First-principles data

compound & case & theory & remark & result \\
\hline
amorphous Ga-Zn oxide (Ga:Zn = 2:1) & O atom (neighbours Ga at 1.90 Å (which has 4 O), Ga at 1.93 Å (5 O), Zn at 2.05 Å (6 O), Zn at 2.12 Å (4 O)), defect-free, quenched sample 1, 1 eV broadening, energy scale calibrated to ZnO's measured peak & r²SCAN with a full core hole & such values missed their lab check; a learned potential made the glass & oxygen K-edge photoabsorption onset (defined by σ reaching 0.25 Mb) 532.84 eV; O K-edge XAS centroid (528–548 eV) 538.87 eV; energy of the 1st of 5 peaks in the oxygen K-edge X-ray absorption spectrum 534.7 eV; O K-edge NEXAFS peak energy (2nd peak out of 5) 537.0 eV; O K-edge XAS peak energy E_peak (3rd of 5) 539.4 eV; location of the 4th of 5 maxima in the O K-edge absorption cross-section 542.1 eV \\
low-density non-crystalline InGaZnO4 (mass density 5.53 g/cm³) & random O atom, undefected & r²SCAN with a full core hole & such values missed their lab check; a learned potential made the glass & mean E_onset at the O K edge (4 sites bonded to 1 Ga + 3 Zn, threshold 0.25 Mb, broadening 1 eV, calibrated to expt. ZnO peak) 532.17 eV; arithmetic mean of the oxygen K-edge onsets of the 5 sites with bonds to 2 indium, 1 gallium and 1 zinc atoms (defined at 0.25 Mb, 1 eV spectral broadening, energy axis calibrated with the measured ZnO peak) 532.10 eV; mean E_onset at the O K edge (5 sites bonded to 2 In + 2 Zn, threshold 0.25 Mb, broadening 1 eV, calibrated to expt. ZnO peak) 531.70 eV; photon energy at which the O K-edge absorption cross-section rises to 0.25 Mb (mean of the 4 sites where the absorber is bonded to 4 In, 1 eV broadening, calibrated on the experimental ZnO peak) 531.72 eV; mean E_onset at the O K edge (6 sites bonded to 1 In + 2 Ga, threshold 0.25 Mb, broadening 1 eV, calibrated to expt. ZnO peak) 532.42 eV \\